DFT results

Calculations on tetragonal PtRu2Y3 (space group P4/mmm) (keeping the Y3Ru2Ni lattice) with PBEsol (remark: doubtful) yield an intraband plasma energy for polarisation parallel to the basal plane of 4.309 eV.

Calculations on tetragonal InLa2SrN (space group P4/mmm) with PBEsol (remark: doubtful) yield an intraband plasma energy for polarisation parallel to the basal plane of 2.486 eV.

With PBEsol, we obtain for hexagonal PtRu2 (space group P-62m) (remark: doubtful) an intraband plasma energy for polarisation parallel to the basal plane of 5.480 eV.

Calculations on rhombohedral NiTiSi4 (space group R-3m) with PBEsol (remark: doubtful) yield an intraband plasma energy for polarisation parallel to the basal plane of 2.824 eV, an intraband plasma energy for polarisation parallel to the c axis of 3.753 eV and a ρ_0λ along c of 16.43 10⁻¹⁶ Ω m².

With PBEsol, we obtain for AuSn2Sb (space group R-3m) (remark: doubtful) an intraband plasma energy for polarisation parallel to the basal plane of 7.583 eV.

Calculations on tetragonal Ta2Y2GeSi (space group P4mm) with PBEsol (remark: doubtful) yield an intraband plasma energy for polarisation parallel to the basal plane of 3.159 eV.

With PBEsol, we obtain for tetragonal PtCaSr2Ba (space group P4/mmm) (remark: doubtful) an intraband plasma energy for polarisation parallel to the basal plane of 2.526 eV, an intraband plasma energy for polarisation parallel to the c axis of 2.928 eV, a (ρλ)_ab of 33.22 10⁻¹⁶ Ω m² and a ρ_0λ along c of 24.87 10⁻¹⁶ Ω m².

Calculations on trigonal VZrN (space group P3m1) with r²SCAN (remark: doubtful) yield an intraband plasma energy for polarisation parallel to the basal plane of 2.561 eV.

Calculations on Sc2SnAs (space group R-3m) with PBEsol (remark: doubtful) yield an intraband plasma energy for polarisation parallel to the basal plane of 4.027 eV, an intraband plasma energy for polarisation parallel to the c axis of 2.384 eV and a ρ_0λ along c of 35.08 10⁻¹⁶ Ω m².

With PBEsol, we obtain for ZrCuAg (space group I4mm) (on the lattice of ZrPdAg) (remark: doubtful) an intraband plasma energy for polarisation parallel to the basal plane of 2.263 eV and an intraband plasma energy for polarisation parallel to the c axis of 1.398 eV.

Calculations on BaRhAl2 (space group R-3m) with PBEsol (remark: doubtful) yield an intraband plasma energy for polarisation parallel to the basal plane of 5.841 eV and an intraband plasma energy for polarisation parallel to the c axis of 2.458 eV.

With PBEsol, we obtain for tetragonal dihafnium nitride (Hf2N) (space group I41/amd) (remark: doubtful) an intraband plasma energy for polarisation parallel to the basal plane of 3.403 eV.

With r²SCAN, we obtain for tetragonal MgPtRhHf (space group I-4m2) (remark: doubtful) an intraband plasma energy for polarisation parallel to the basal plane of 2.697 eV, an intraband plasma energy for polarisation parallel to the c axis of 7.833 eV and a (ρλ)_ab of 42.56 10⁻¹⁶ Ω m².

Calculations on rhombohedral NiZrSi4 (space group R-3m) with PBEsol (remark: doubtful) yield an intraband plasma energy for polarisation parallel to the basal plane of 2.561 eV, an intraband plasma energy for polarisation parallel to the c axis of 4.069 eV and a ρ_0λ along c of 16.94 10⁻¹⁶ Ω m².

With PBEsol, we obtain for Sc3Ga (space group I4/mmm) (remark: doubtful) an intraband plasma energy for polarisation parallel to the basal plane of 2.434 eV.

With r²SCAN, we obtain for Zr3Mo2 (space group R-3m) (remark: doubtful) an intraband plasma energy for polarisation parallel to the basal plane of 3.608 eV.